With DFT (PBE), we obtain for orthorhombic AlAs₃Ga₃P (Amm2) a volume of 22.9 Å³ per atom.

Calculations on rhombohedral Cs₄F₁₂Ni₃Pb (R3̄m) with PBE+U yield a lattice constant a of 6.421 Å and a lattice constant c of 31.21 Å.